formula  symmetry  system  functional  result
ordered GaTe0.25Se0.75  P3m1  substitutional Cl on the Se site (site 2 of 3), 1 in every 12 substituted  PBE+D3(BJ)  lattice constant a 3.872 Å; lattice constant c 16.08 Å; mean distance from the doped site to its 3 nearest neighbours 2.594 Å; change in volume per atom 0.113 %
LiTiO2  I41/amd  Zr substituting for Ti, 1 in 8  GGA-PBE  lattice constant a 4.110 Å; lattice constant c 8.570 Å; mean distance from the doped site to its 6 nearest neighbours 2.122 Å; change in volume per atom 2.753 %
scheelite-type ZrGeO4  -  substitutional Ti on the Ge site, 1 in every 4 substituted  GGA-PBEsol  lattice constant a 4.891 Å; lattice constant c 10.50 Å; mean distance from the doped site to its 4 nearest neighbours 1.844 Å; change in volume per atom 0.608 %
TiTaRu2Al2  Pmm2  Co substituting for Ru (next to 4 Al and 4 Ti), 12.5% Co  GGA-PBEsol  lattice constant a 3.090 Å; lattice constant b 4.300 Å; lattice constant c 13.20 Å; mean distance from the doped site to its 8 nearest neighbours 2.594 Å; change in volume per atom -0.914 %
Fe3Ni2  -  (0001) film, about 8 Å thick ({111} on the underlying cubic axes)  GGA-PBE  lattice constant a 4.040 Å; mean distance to the nearest neighbour 2.350 Å; height between the outermost atoms 7.085 Å
HgZnSiS4  I-4  substitutional Ge on the Si site, 1 in every 8 substituted  GGA-PBE  lattice constant a 5.769 Å; lattice constant c 9.872 Å; mean distance from the doped site to its 4 nearest neighbours 2.245 Å; change in volume per atom 0.372 %
ordered In2Te2.5S0.5  Cm  -  r²SCAN  lattice constant a 7.678 Å; lattice constant b 13.04 Å; lattice constant c 7.653 Å
Se  P3121  substitutional Sb, biaxial ε∥ = -0.8% on (0001), doping level 1/27  GGA-PBE  lattice constant a 4.029 Å; lattice constant c 5.318 Å; mean distance from the doped site to its 2 nearest neighbours 2.672 Å; change in volume per atom 0.699 %
full-Heusler TaFe2Al  -  -  GGA-PBEsol  lattice constant a 5.847 Å
NaLiTaNbO6  R3  substitutional Mn on the Na site, 1 in every 4 substituted  GGA-PBE  lattice constant a 5.366 Å; lattice constant c 13.89 Å; mean distance from the doped site to its 6 nearest neighbours 2.263 Å; change in volume per atom -1.175 %
TaNbN2  Pmm2  C substituting for N (next to 4 Nb and 2 Ta), 6.25% C  LDA  lattice constant a 2.847 Å; lattice constant b 2.921 Å; lattice constant c 5.066 Å; mean distance from the doped site to its 6 nearest neighbours 2.206 Å; change in volume per atom 0.270 %
ordered Hf0.25Zr0.75Se2  P-3m1  -  PBE+D3(BJ)  lattice constant a 7.469 Å; lattice constant c 6.047 Å; density 6.162 g/cm³; mean distance to the nearest neighbour 2.675 Å; mean spacing of the layers 6.047 Å
CoCuSi2  Pmn21  -  GGA-PBE  lattice constant a 3.418 Å; lattice constant b 5.181 Å; lattice constant c 5.674 Å; density 5.905 g/cm³; mean distance to the nearest neighbour 2.294 Å; shortest distance between two atoms 2.281 Å
Hf2Ti2CN3  R-3m  substitutional P on the N site (next to 3 Hf and 3 Ti), 16.7% P doping  GGA-PBEsol  lattice constant a 3.141 Å; lattice constant c 31.44 Å; mean distance from the doped site to its 6 nearest neighbours 2.536 Å; change in volume per atom 6.223 %
TiCu6Al  Pmm2  -  r²SCAN  lattice constant a 4.276 Å; lattice constant b 5.107 Å; lattice constant c 4.524 Å; density 7.667 g/cm³; mean distance to the nearest neighbour 2.524 Å; mean distance from Al to its 12 nearest neighbours 2.593 Å
Ba2TiSnO6  Amm2  F substituting for O (next to 1 Sn and 1 Ti), 8.33% F  r²SCAN  lattice constant a 8.290 Å; lattice constant b 5.797 Å; lattice constant c 5.802 Å; mean distance from the doped site to its 2 nearest neighbours 2.189 Å; change in volume per atom 2.254 %
In4AsSb2P  Pm  -  GGA-PBE  lattice constant a 7.754 Å; lattice constant b 4.510 Å; lattice constant c 7.789 Å
Pt7Au  Fm-3m  substitutional Pd on the Pt site (next to 2 Au and 10 Pt), 3.57% Pd doping  GGA-PBEsol  lattice constant a 7.870 Å; mean distance from the doped site to its 12 nearest neighbours 2.780 Å; change in volume per atom -0.130 %
ordered PtS0.5Se1.5  C2/m  -  PBE+D3(BJ)  lattice constant a 20.22 Å; lattice constant b 3.725 Å; lattice constant c 6.442 Å; density 9.519 g/cm³; mean distance to the nearest neighbour 2.468 Å; β of the conventional cell 108.6 °
LuLaTe6  Amm2  -  PBE+D3(BJ)  lattice constant a 4.315 Å; lattice constant b 4.312 Å; lattice constant c 25.51 Å; density 7.553 g/cm³; mean distance to the nearest neighbour 3.104 Å; mean spacing of the layers 12.75 Å
rock-salt ZnO  Fm-3m  substitutional Mg on the Zn site, 1 in every 16 substituted  GGA-PBE  lattice constant a 4.333 Å; mean distance from the doped site to its 6 nearest neighbours 2.141 Å; change in volume per atom -0.365 %
TiSn3S8  R-3m  substitutional Bi on the Sn site, 1 in every 6 substituted  r²SCAN  lattice constant a 7.478 Å; lattice constant c 17.57 Å; mean distance from the doped site to its 6 nearest neighbours 2.710 Å; change in volume per atom 2.249 %
InCu3O2  R-3m  -  GGA-PBEsol  lattice constant a 5.733 Å; lattice constant c 9.731 Å; density 6.070 g/cm³; mean distance to the nearest neighbour 1.936 Å; shortest distance between two atoms 1.832 Å
HfZrNbN3  C2  -  GGA-PBEsol  lattice constant a 5.469 Å; lattice constant b 9.545 Å; lattice constant c 3.165 Å; density 9.967 g/cm³; mean distance to the nearest neighbour 2.215 Å; mean distance from Zr to its 6 nearest neighbours 2.257 Å